Relaxed structures from a DFT study of these cases:
- N on Si's site with added H near the interface of SiO2 on Si(001) (model 3)
- N on Si's site near the interface of SiO2 on Si(001) (model 3)

They can include metastable forms and reference structures, such as a clean host or a free molecule. Learned potentials proposed many of the starting structures, and made any amorphous part.

A periodic cell (H6NO69Si132, charge -1), relaxed in r2SCAN:
208
Lattice="10.8886 0 0 0 10.8886 0 0.5359 0.1607 30.0152" pbc="T T T"
O 2.797 8.181 0.16
O 8.301 2.696 0.255
Si 4.386 4.093 0.648
Si 1.645 7.087 0.619
Si 3.917 9.304 0.637
Si 1.277 1.272 0.73
Si 9.129 9.092 0.748
Si 7.23 1.556 0.789
Si 9.422 3.761 0.841
Si 7.441 7.365 0.776
Si 2.802 5.394 1.858
Si 2.815 0.018 1.989
Si 8.308 5.504 1.982
Si 0.074 8.193 1.98
Si 5.562 8.194 1.95
Si 5.654 2.758 2.076
Si 8.28 10.83 2.105
Si 10.913 2.597 2.186
Si 1.468 4.07 3.332
Si 4.202 6.746 3.271
Si 4.207 1.371 3.351
Si 6.959 4.151 3.418
Si 9.695 6.779 3.393
Si 1.436 9.552 3.364
Si 6.822 9.55 3.421
Si 9.607 1.25 3.531
Si 2.832 8.13 4.648
Si 2.83 2.724 4.711
Si 5.53 5.458 4.743
Si 8.255 8.153 4.711
Si 8.26 2.712 4.773
Si 0.14 5.414 4.75
Si 0.118 10.83 4.832
Si 5.512 10.908 4.783
Si 1.469 1.365 6.108
Si 6.896 1.359 6.14
Si 4.183 4.076 6.099
Si 9.637 4.062 6.102
Si 1.501 6.792 6.082
Si 6.896 6.817 6.106
Si 4.152 9.492 6.075
Si 9.607 9.479 6.135
Si 8.258 5.426 7.441
Si 10.995 8.12 7.449
Si 2.811 10.86 7.438
Si 5.545 2.726 7.471
Si 10.963 2.697 7.469
Si 2.833 5.436 7.477
Si 5.531 8.178 7.477
Si 8.257 10.859 7.502
Si 4.183 1.331 8.776
Si 1.426 4.066 8.8
Si 6.918 4.075 8.838
Si 9.626 6.769 8.802
Si 1.446 9.508 8.803
Si 9.604 1.351 8.869
Si 4.202 6.795 8.856
Si 6.888 9.513 8.889
Si 2.794 2.672 10.089
Si 5.533 0.061 10.212
Si 5.572 5.418 10.216
Si 10.951 5.411 10.173
Si 8.261 8.072 10.201
Si 2.813 8.176 10.18
Si 10.977 10.847 10.182
Si 8.244 2.727 10.253
Si 4.1 4.046 11.437
Si 1.51 1.305 11.494
Si 1.407 6.8 11.492
Si 4.197 9.546 11.534
Si 9.569 9.506 11.521
Si 9.642 4.071 11.617
Si 6.79 1.479 11.657
Si 6.989 6.669 11.663
Si 11.092 2.688 12.827
Si 2.823 5.453 12.776
Si 5.614 8.178 12.81
Si 8.174 10.876 12.844
Si 10.921 8.114 12.855
Si 2.846 10.882 12.928
Si 5.304 2.861 13.034
Si 8.379 5.332 13.212
Si 9.597 1.374 14.05
Si 4.407 6.646 14.051
Si 1.496 9.39 14.114
Si 1.582 4.05 14.189
Si 6.891 9.495 14.282
Si 4.104 1.37 14.405
Si 9.695 6.844 14.422
N 7.606 4.374 14.52
Si 5.838 4.644 14.646
Si 10.912 10.744 15.331
Si 8.388 2.969 15.36
Si 3.009 8.096 15.414
Si 0.321 5.421 15.588
Si 8.154 8.115 15.745
Si 5.604 10.942 15.651
Si 3.044 3.004 15.78
O 1.05 0.856 16.131
Si 4.532 4.615 16.626
Si 10.131 3.707 16.736
Si 7.322 1.295 16.796
Si 1.996 6.549 16.816
Si 9.401 9.748 16.807
Si 4.105 9.578 16.856
O 8.463 0.173 17.223
Si 0.789 2.028 17.218
O 2.285 2.675 17.247
O 3.362 5.678 17.177
Si 6.774 6.94 17.289
H 3.074 10.45 17.493
O 5.256 4.039 17.958
H 9.727 4.087 18.101
O 1.216 7.165 18.132
O 10.129 9.031 18.11
O 6.95 2.05 18.199
Si 5.479 8.504 18.391
O 11.174 1.281 18.561
Si 6.468 3.458 18.842
Si 10.74 7.7 18.84
O 9.645 6.499 18.911
O 7.7 4.491 19.034
Si 8.05 6.11 19.131
O 6.033 9.828 19.256
O 4.748 7.573 19.559
Si 10.916 1.284 20.145
O 5.84 3.159 20.29
O 11.171 8.179 20.334
O 9.332 1.21 20.532
O 4.69 0.813 20.719
O 0.66 2.65 20.702
Si 5.677 10.422 20.716
O 7.828 6.403 20.753
O 0.715 10.826 20.753
O 3.267 2.982 20.962
Si 4.74 2.372 21.154
Si 4.594 7.711 21.156
Si 10.965 9.442 21.313
O 1.629 4.996 21.412
O 7.048 10.928 21.4
O 9.366 9.675 21.521
Si 8.62 0.222 21.61
Si 1.812 3.373 21.556
O 3.077 7.304 21.551
O 4.951 9.243 21.575
O 5.566 6.714 21.978
Si 7.069 6.154 22.156
Si 2.366 6.094 22.343
O 7.026 4.587 22.614
O 5.238 2.561 22.691
O 0.761 9.148 22.742
O 8.828 0.834 23.091
O 1.587 2.843 23.066
O 3.503 5.248 23.13
O 7.747 6.983 23.384
Si 6.243 3.506 23.54
O 1.366 6.699 23.457
H 2.062 3.248 23.798
Si 0.683 8.08 23.942
O 10.055 7.753 24.325
O 7.253 2.537 24.352
Si 8.112 1.173 24.487
O 5.379 4.324 24.65
Si 3.964 5.093 24.658
Si 8.604 7.224 24.726
O 7.173 10.802 24.943
O 1.412 8.686 25.236
O 2.786 4.188 25.328
O 4.087 6.54 25.353
O 9.308 1.425 25.549
O 8.727 5.814 25.536
O 7.965 8.366 25.697
O 5.44 8.816 25.748
Si 6.884 9.55 25.939
H 2.881 10.62 25.941
O 0.757 2.684 26.151
Si 4.549 7.643 26.443
Si 2.164 9.444 26.444
Si 2.036 3.558 26.612
Si 10.159 2.227 26.65
O 9.363 3.603 27
Si 8.965 5.18 27.005
O 3.239 8.371 27.062
O 3.102 2.601 27.357
O 5.271 4.144 27.43
O 6.924 10.17 27.445
O 1.615 4.774 27.583
O 5.399 6.827 27.57
O 1.084 9.935 27.552
O 5.364 1.432 27.741
O 10.17 6.023 27.719
O 7.593 5.336 27.84
O 10.368 1.187 27.886
Si 4.558 2.803 28.023
Si 6.012 5.428 28.119
Si 6.136 0.217 28.503
Si 0.569 5.51 28.568
Si 11.025 10.754 28.578
O 9.909 9.739 29.188
O 1.369 6.707 29.301
O 5.074 10.18 29.308
H 7.689 7.286 29.358
O 7.188 0.918 29.501
O 4.412 3.088 29.611
O 10.903 4.425 29.622
O 5.758 5.331 29.724
H 2.339 2.384 29.764
O 0.97 0.317 29.883

A periodic cell (H6NO69Si132, net moment 1 μB), relaxed in r2SCAN:
208
Lattice="10.8886 0 0 0 10.8886 0 0.5359 0.1607 30.0152" pbc="T T T"
O 2.807 8.18 0.161
O 8.31 2.693 0.255
Si 4.397 4.095 0.636
Si 1.654 7.086 0.616
Si 3.927 9.303 0.635
Si 1.281 1.272 0.729
Si 7.24 1.549 0.782
Si 9.425 3.761 0.844
Si 7.446 7.362 0.782
Si 9.135 9.089 0.751
Si 2.813 5.395 1.856
Si 2.82 0.017 1.986
Si 8.311 5.501 1.989
Si 0.082 8.19 1.978
Si 5.568 8.194 1.956
Si 5.662 2.752 2.064
Si 8.288 10.829 2.107
Si 10.919 2.599 2.189
Si 4.215 1.371 3.345
Si 1.478 4.071 3.332
Si 4.209 6.746 3.277
Si 6.962 4.139 3.418
Si 9.705 6.777 3.393
Si 1.443 9.55 3.363
Si 6.831 9.55 3.423
Si 9.614 1.25 3.535
Si 2.84 2.723 4.709
Si 5.533 5.444 4.743
Si 2.835 8.131 4.654
Si 8.265 8.151 4.709
Si 8.27 2.712 4.783
Si 0.151 5.416 4.752
Si 0.125 10.827 4.833
Si 5.519 10.911 4.781
Si 1.481 1.362 6.104
Si 6.898 1.361 6.145
Si 4.176 4.079 6.11
Si 9.658 4.062 6.111
Si 1.502 6.797 6.093
Si 6.915 6.795 6.092
Si 4.161 9.496 6.075
Si 9.612 9.478 6.138
Si 5.54 8.146 7.442
Si 2.818 10.866 7.444
Si 5.545 2.733 7.476
Si 10.993 2.698 7.475
Si 2.819 5.435 7.496
Si 8.285 5.429 7.453
Si 10.996 8.124 7.465
Si 8.262 10.859 7.5
Si 4.174 1.352 8.787
Si 6.929 4.082 8.832
Si 4.207 6.798 8.848
Si 9.646 6.77 8.84
Si 1.454 9.512 8.812
Si 6.893 9.465 8.842
Si 9.626 1.354 8.856
Si 1.422 4.069 8.851
Si 5.515 10.872 10.126
Si 2.824 2.707 10.152
Si 8.263 2.728 10.228
Si 5.593 5.44 10.205
Si 8.266 8.084 10.214
Si 2.817 8.167 10.183
Si 10.995 10.864 10.187
Si 10.94 5.405 10.252
Si 1.487 1.349 11.522
Si 6.846 1.329 11.495
Si 4.207 4.061 11.5
Si 1.49 6.761 11.539
Si 9.611 9.496 11.523
Si 4.169 9.567 11.528
Si 9.553 4.086 11.696
Si 6.951 6.713 11.673
Si 5.444 2.623 12.836
Si 10.957 8.091 12.84
Si 5.588 8.232 12.818
Si 8.218 10.881 12.826
Si 11.055 2.728 12.868
Si 2.941 5.454 12.888
Si 2.833 10.925 12.933
Si 8.207 5.366 13.285
Si 9.493 1.481 14.084
Si 1.428 9.459 14.115
Si 1.574 4.085 14.213
Si 4.411 6.811 14.201
Si 6.892 9.549 14.255
Si 4.166 1.403 14.385
Si 9.689 6.84 14.386
N 7.351 4.545 14.698
Si 10.861 10.848 15.336
Si 8.218 3.07 15.421
Si 6.068 5.567 15.536
Si 2.899 8.187 15.464
Si 11.165 5.438 15.602
Si 8.273 8.26 15.672
Si 5.591 10.942 15.663
Si 3.037 3.004 15.751
O 1.068 0.945 16.06
Si 10.073 3.725 16.743
Si 7.244 1.328 16.829
Si 4.356 4.605 16.781
Si 1.898 6.606 16.846
Si 4.034 9.646 16.876
Si 9.413 9.873 16.87
Si 0.781 2.063 17.202
O 2.284 2.698 17.234
Si 6.938 7.103 17.225
O 8.413 0.247 17.281
O 3.224 5.714 17.275
H 3.091 10.55 17.593
O 5.059 4.065 18.145
H 9.75 4.11 18.131
O 1.137 7.254 18.144
O 6.78 2.06 18.212
O 10.035 9.09 18.188
Si 5.397 8.516 18.355
O 11.175 1.263 18.519
Si 6.353 3.463 18.895
O 7.604 4.502 18.924
O 9.604 6.522 18.921
Si 10.675 7.753 18.887
Si 8.036 6.076 19.126
O 6.042 9.793 19.204
O 4.786 7.514 19.513
Si 10.93 1.274 20.115
O 5.873 3.162 20.39
O 11.12 8.183 20.382
O 9.347 1.207 20.503
O 0.689 2.641 20.646
O 4.717 0.804 20.695
O 7.776 6.352 20.725
Si 5.692 10.404 20.675
O 0.73 10.82 20.726
O 3.282 2.954 21
Si 4.592 7.679 21.119
Si 4.751 2.344 21.209
O 7.07 10.891 21.338
O 1.633 4.981 21.383
Si 10.978 9.466 21.354
Si 1.811 3.36 21.548
O 3.071 7.28 21.485
O 4.947 9.218 21.504
Si 8.624 0.252 21.609
O 9.391 9.715 21.593
O 5.554 6.697 21.961
Si 7.047 6.122 22.164
Si 2.36 6.087 22.314
O 7.001 4.562 22.629
O 5.242 2.505 22.748
O 0.809 9.178 22.763
O 1.536 2.838 23.049
O 8.768 0.927 23.062
O 3.495 5.254 23.116
O 1.361 6.708 23.414
O 7.746 6.965 23.359
Si 6.225 3.493 23.583
H 1.987 3.24 23.8
Si 0.689 8.079 23.939
O 10.046 7.761 24.266
O 7.236 2.558 24.428
Si 8.101 1.192 24.502
O 5.349 4.336 24.656
Si 3.934 5.106 24.653
Si 8.609 7.221 24.704
O 7.182 10.798 24.927
O 2.753 4.2 25.312
O 4.062 6.555 25.341
O 1.397 8.638 25.262
O 9.322 1.415 25.537
O 8.748 5.815 25.517
O 7.967 8.362 25.669
O 5.445 8.812 25.732
Si 6.888 9.546 25.926
H 2.852 10.607 25.902
O 0.762 2.675 26.153
Si 4.548 7.646 26.436
Si 2.157 9.435 26.445
Si 10.162 2.223 26.649
Si 2.038 3.554 26.611
O 9.364 3.601 26.986
Si 8.976 5.181 26.991
O 3.25 8.385 27.066
O 3.121 2.6 27.334
O 5.293 4.136 27.422
O 6.931 10.164 27.431
O 1.627 4.76 27.596
O 5.399 6.82 27.551
O 1.086 9.938 27.555
O 5.375 1.426 27.743
O 10.185 6.018 27.705
O 7.604 5.351 27.822
O 10.362 1.184 27.886
Si 4.571 2.801 28.015
Si 6.023 5.428 28.106
Si 6.149 0.21 28.498
Si 0.577 5.509 28.568
Si 11.024 10.754 28.579
O 9.912 9.736 29.192
O 1.377 6.707 29.299
O 5.092 10.172 29.309
H 7.694 7.281 29.365
O 7.208 0.907 29.494
O 4.414 3.093 29.602
O 10.902 4.434 29.627
O 5.77 5.332 29.713
H 2.344 2.385 29.763
O 0.967 0.321 29.886

A periodic cell (H6NO69Si132, charge +1), relaxed in r2SCAN:
208
Lattice="10.8886 0 0 0 10.8886 0 0.5359 0.1607 30.0152" pbc="T T T"
O 2.813 8.186 0.166
O 8.315 2.702 0.26
Si 4.407 4.099 0.634
Si 1.66 7.092 0.612
Si 3.933 9.309 0.632
Si 1.288 1.277 0.722
Si 7.247 1.555 0.781
Si 9.433 3.768 0.841
Si 7.454 7.368 0.78
Si 9.143 9.094 0.75
Si 2.822 5.401 1.852
Si 2.828 0.025 1.983
Si 8.321 5.51 1.988
Si 0.091 8.198 1.978
Si 5.576 8.2 1.951
Si 5.673 2.761 2.069
Si 8.298 10.836 2.105
Si 0.04 2.606 2.185
Si 4.223 1.378 3.342
Si 1.486 4.079 3.326
Si 4.217 6.753 3.271
Si 6.975 4.151 3.421
Si 9.713 6.785 3.392
Si 1.452 9.559 3.361
Si 6.838 9.557 3.418
Si 9.625 1.258 3.531
Si 2.845 8.139 4.649
Si 2.847 2.731 4.703
Si 0.162 5.424 4.748
Si 5.542 5.458 4.74
Si 8.274 8.161 4.704
Si 5.528 0.03 4.776
Si 8.286 2.721 4.781
Si 0.134 10.836 4.83
Si 1.491 1.371 6.1
Si 6.908 1.369 6.135
Si 4.185 4.089 6.099
Si 9.675 4.071 6.112
Si 1.511 6.806 6.088
Si 6.925 6.811 6.091
Si 4.171 9.504 6.071
Si 9.622 9.487 6.133
Si 8.297 5.441 7.445
Si 5.547 8.163 7.445
Si 2.822 10.869 7.436
Si 5.554 2.742 7.461
Si 11.011 2.704 7.481
Si 2.834 5.446 7.487
Si 11.005 8.132 7.458
Si 8.273 10.873 7.491
Si 4.185 1.362 8.771
Si 6.936 4.09 8.815
Si 4.213 6.809 8.844
Si 9.655 6.779 8.832
Si 1.46 9.52 8.808
Si 6.912 9.484 8.843
Si 9.635 1.36 8.854
Si 1.443 4.088 8.854
Si 2.831 2.69 10.15
Si 5.501 10.877 10.12
Si 8.274 2.751 10.213
Si 10.949 5.417 10.247
Si 5.615 5.456 10.189
Si 8.277 8.092 10.208
Si 2.817 8.17 10.178
Si 10.996 10.864 10.184
Si 6.884 1.33 11.492
Si 1.483 1.354 11.52
Si 4.203 4.112 11.498
Si 1.488 6.772 11.54
Si 9.617 9.497 11.522
Si 4.174 9.563 11.524
Si 9.565 4.096 11.686
Si 6.959 6.727 11.665
Si 5.311 2.508 12.748
Si 10.952 8.091 12.846
Si 5.588 8.229 12.818
Si 8.22 10.863 12.839
Si 11.05 2.728 12.866
Si 2.921 5.466 12.905
Si 2.829 10.918 12.911
Si 8.2 5.36 13.265
Si 9.498 1.469 14.08
Si 1.43 9.457 14.132
Si 1.556 4.085 14.216
Si 4.401 6.816 14.201
Si 6.887 9.537 14.262
Si 4.148 1.394 14.445
Si 9.676 6.833 14.396
N 7.271 4.47 14.599
Si 10.861 10.844 15.347
Si 8.199 3.044 15.396
Si 6.045 5.549 15.511
Si 2.896 8.183 15.475
Si 11.152 5.436 15.612
Si 8.265 8.251 15.684
Si 5.59 10.916 15.682
Si 3.002 3.023 15.774
O 1.061 0.953 16.065
Si 10.041 3.721 16.731
Si 7.235 1.319 16.835
Si 4.348 4.604 16.791
Si 1.887 6.604 16.857
Si 4.026 9.632 16.897
Si 9.41 9.865 16.879
Si 0.749 2.061 17.214
O 2.246 2.716 17.246
Si 6.934 7.076 17.22
O 8.41 0.243 17.272
O 3.22 5.718 17.274
H 3.084 10.549 17.598
O 5.065 4.069 18.143
H 9.702 4.11 18.112
O 1.13 7.255 18.148
O 6.776 2.063 18.205
O 10.03 9.085 18.191
Si 5.396 8.497 18.368
O 11.144 1.257 18.52
Si 6.351 3.46 18.906
O 7.604 4.495 18.93
O 9.599 6.518 18.916
Si 10.67 7.75 18.901
Si 8.035 6.066 19.141
O 6.043 9.777 19.2
O 4.783 7.494 19.514
Si 10.922 1.268 20.126
O 5.866 3.155 20.391
O 11.116 8.179 20.389
O 9.34 1.201 20.513
O 0.691 2.635 20.638
O 4.723 0.796 20.685
O 7.771 6.35 20.73
Si 5.692 10.392 20.677
O 0.729 10.812 20.721
O 3.28 2.939 21.003
Si 4.584 7.665 21.125
Si 4.748 2.331 21.217
O 7.071 10.873 21.337
O 1.631 4.971 21.384
Si 10.98 9.463 21.367
O 3.062 7.269 21.48
O 4.939 9.207 21.495
Si 8.621 0.243 21.622
Si 1.81 3.351 21.552
O 9.394 9.709 21.602
O 5.549 6.687 21.962
Si 7.042 6.115 22.174
Si 2.353 6.078 22.318
O 6.998 4.554 22.627
O 5.247 2.492 22.75
O 0.819 9.176 22.769
O 1.529 2.825 23.049
O 8.762 0.922 23.07
O 3.492 5.251 23.118
O 1.354 6.702 23.415
O 7.739 6.962 23.364
Si 6.225 3.486 23.588
H 1.974 3.223 23.805
Si 0.686 8.075 23.945
O 10.039 7.764 24.255
O 7.238 2.558 24.435
Si 8.101 1.19 24.513
O 5.347 4.331 24.655
Si 3.933 5.103 24.657
Si 8.607 7.221 24.707
O 7.18 10.798 24.935
O 2.753 4.194 25.313
O 4.064 6.551 25.346
O 1.388 8.625 25.273
O 9.324 1.415 25.545
O 8.752 5.815 25.518
O 7.967 8.36 25.673
O 5.444 8.814 25.738
Si 6.889 9.544 25.932
H 2.85 10.6 25.888
O 0.764 2.676 26.161
Si 4.548 7.647 26.439
Si 2.157 9.433 26.443
Si 2.041 3.554 26.616
Si 10.163 2.225 26.654
O 9.366 3.604 26.993
Si 8.979 5.184 26.993
O 3.249 8.384 27.07
O 3.124 2.604 27.344
O 5.296 4.142 27.427
O 6.936 10.163 27.438
O 1.633 4.766 27.598
O 5.4 6.825 27.559
O 1.093 9.944 27.558
O 5.384 1.432 27.743
O 10.188 6.022 27.708
O 7.609 5.358 27.826
O 10.363 1.189 27.895
Si 4.577 2.805 28.016
Si 6.028 5.434 28.107
Si 6.155 0.215 28.497
Si 0.582 5.515 28.564
Si 11.03 10.759 28.579
O 9.919 9.739 29.195
O 1.381 6.713 29.302
O 5.095 10.181 29.311
H 7.705 7.282 29.364
O 7.21 0.91 29.501
O 4.426 3.092 29.609
O 10.912 4.442 29.632
O 5.778 5.338 29.717
H 2.353 2.39 29.758
O 0.97 0.323 29.892

A periodic cell (H6NO69Si132, charge +1), relaxed in r2SCAN:
208
Lattice="10.8886 0 0 0 10.8886 0 0.5359 0.1607 30.0152" pbc="T T T"
O 8.356 2.671 0.242
O 2.847 8.155 0.152
Si 4.428 4.094 0.629
Si 1.69 7.069 0.606
Si 3.962 9.281 0.624
Si 1.32 1.237 0.714
Si 9.166 9.065 0.735
Si 7.276 1.537 0.764
Si 9.476 3.736 0.823
Si 7.488 7.332 0.762
Si 2.85 5.38 1.852
Si 5.612 8.166 1.931
Si 5.709 2.743 2.048
Si 8.362 5.473 1.965
Si 0.121 8.172 1.965
Si 2.862 10.877 1.976
Si 8.325 10.807 2.086
Si 0.084 2.576 2.169
Si 4.27 1.344 3.319
Si 1.529 4.04 3.316
Si 4.261 6.72 3.258
Si 7.03 4.11 3.404
Si 9.754 6.742 3.369
Si 1.495 9.515 3.351
Si 6.878 9.517 3.399
Si 9.672 1.213 3.505
Si 2.893 8.098 4.641
Si 2.897 2.69 4.684
Si 0.201 5.38 4.729
Si 5.597 5.419 4.714
Si 8.316 8.114 4.68
Si 8.342 2.671 4.764
Si 0.18 10.794 4.813
Si 5.572 10.88 4.755
Si 1.551 1.32 6.078
Si 6.965 1.316 6.112
Si 4.25 4.042 6.069
Si 9.74 4.009 6.098
Si 1.557 6.751 6.064
Si 6.971 6.765 6.071
Si 9.671 9.431 6.101
Si 4.223 9.466 6.057
Si 5.609 2.688 7.434
Si 8.34 5.372 7.407
Si 0.165 8.079 7.431
Si 5.603 8.125 7.43
Si 2.881 10.829 7.43
Si 0.209 2.653 7.474
Si 2.895 5.391 7.45
Si 8.329 10.807 7.464
Si 4.259 1.31 8.762
Si 9.708 1.284 8.807
Si 1.583 4 8.846
Si 6.989 4.027 8.79
Si 9.711 6.692 8.777
Si 4.244 6.771 8.805
Si 6.971 9.432 8.837
Si 1.511 9.464 8.78
Si 5.62 5.398 10.129
Si 5.596 10.858 10.12
Si 2.99 2.649 10.214
Si 8.343 2.654 10.154
Si 11.056 5.343 10.155
Si 8.336 7.991 10.164
Si 2.864 8.133 10.168
Si 11.061 10.802 10.167
Si 1.577 1.28 11.499
Si 6.935 1.317 11.497
Si 9.69 4.009 11.541
Si 1.519 6.706 11.499
Si 9.681 9.384 11.466
Si 4.226 9.551 11.489
Si 4.403 4.035 11.589
Si 6.972 6.627 11.59
Si 8.261 10.735 12.734
Si 11.107 2.631 12.82
Si 2.918 5.359 12.849
Si 5.633 8.189 12.755
Si 10.955 7.969 12.856
Si 5.91 2.826 13.029
Si 8.168 5.075 13.029
Si 2.935 10.909 12.952
N 7.278 3.714 13.887
Si 9.65 1.198 13.97
Si 4.268 6.871 14.058
Si 1.501 9.35 14.132
Si 1.54 4.04 14.208
Si 6.881 9.507 14.219
Si 9.523 6.653 14.313
Si 4.305 1.517 14.365
Si 8.237 2.704 15.082
Si 10.924 10.675 15.368
Si 11.041 5.373 15.552
Si 2.884 8.062 15.624
Si 8.223 8.183 15.622
Si 5.545 10.887 15.625
Si 3.018 3.026 15.761
Si 5.252 6.321 16.024
O 1.04 0.856 16.093
Si 9.909 3.606 16.539
Si 7.2 1.272 16.706
Si 9.342 9.815 16.85
Si 1.646 6.532 16.947
Si 3.974 9.683 16.912
Si 3.994 4.706 17.044
O 8.366 0.213 17.201
Si 0.689 2.029 17.159
O 2.197 2.665 17.197
Si 6.872 7.328 17.352
H 2.995 10.638 17.497
O 2.687 5.489 17.673
H 9.361 3.987 17.855
O 6.743 2.169 17.989
O 0.902 7.399 18.095
O 4.942 4.104 18.209
O 9.783 9.118 18.271
O 11.051 1.314 18.506
Si 5.348 8.727 18.494
Si 6.274 3.452 18.85
O 7.478 4.544 18.924
O 9.463 6.514 18.894
Si 10.474 7.795 18.931
Si 7.906 6.094 19.173
O 5.95 9.989 19.347
O 4.772 7.639 19.584
Si 10.854 1.315 20.112
O 5.871 3.006 20.328
O 10.944 8.191 20.419
O 9.277 1.283 20.536
O 0.674 2.661 20.62
O 0.628 10.83 20.681
O 7.705 6.394 20.757
O 4.549 0.811 20.897
O 3.268 3.079 20.942
Si 5.611 10.491 20.862
Si 4.685 2.389 21.24
Si 4.562 7.721 21.204
O 1.564 5.026 21.392
Si 10.868 9.507 21.367
O 6.987 0.148 21.477
Si 1.783 3.407 21.522
O 3.031 7.315 21.503
O 4.95 9.235 21.649
O 9.29 9.79 21.627
Si 8.566 0.349 21.672
O 5.506 6.697 22.01
Si 7.009 6.145 22.213
Si 2.305 6.121 22.327
O 6.998 4.575 22.631
O 0.748 9.226 22.746
O 5.172 2.619 22.763
O 1.553 2.837 23.011
O 8.784 1.018 23.114
O 3.438 5.283 23.121
O 1.309 6.756 23.417
O 7.724 6.987 23.389
Si 6.198 3.545 23.611
H 2 3.232 23.768
Si 0.657 8.138 23.939
O 10.017 7.829 24.278
Si 8.069 1.228 24.543
O 7.171 2.576 24.458
O 5.346 4.435 24.66
Si 3.897 5.14 24.656
Si 8.601 7.247 24.728
O 7.165 10.805 24.914
O 1.399 8.705 25.236
O 2.753 4.176 25.295
O 3.989 6.588 25.348
O 8.781 5.838 25.523
O 9.265 1.442 25.604
O 7.943 8.37 25.696
O 5.424 8.824 25.722
Si 6.866 9.558 25.922
H 2.866 10.653 25.899
O 0.747 2.669 26.157
Si 4.517 7.669 26.435
Si 2.158 9.485 26.432
Si 2.027 3.553 26.6
Si 10.15 2.242 26.685
O 9.374 3.633 27.018
Si 8.98 5.209 27.006
O 3.233 8.427 27.069
O 3.107 2.613 27.347
O 5.28 4.145 27.416
O 6.924 10.181 27.42
O 1.615 4.789 27.546
O 5.368 6.83 27.542
O 1.081 9.982 27.534
O 5.367 1.435 27.741
O 10.173 6.044 27.747
O 7.586 5.379 27.797
O 10.361 1.211 27.927
Si 4.564 2.809 28.014
Si 6.008 5.442 28.09
Si 6.151 0.223 28.491
Si 0.589 5.513 28.558
Si 11.025 10.764 28.584
O 9.924 9.722 29.178
O 1.408 6.695 29.296
H 7.739 7.25 29.346
O 5.107 10.174 29.305
O 7.221 0.912 29.479
O 4.428 3.095 29.606
O 10.954 4.409 29.61
H 2.388 2.322 29.728
O 5.778 5.341 29.702
O 0.969 0.291 29.905
